First-principles data

sillenite Bi12GaO20 | DFT (r2SCAN) | calculated density: 9.27 g/cm3 | decomposition energy ΔEd (compound minus competing phases): 23 meV per atom | cohesion energy: 3.95 eV per atom | DOS at EF: 0.38 per eV per atom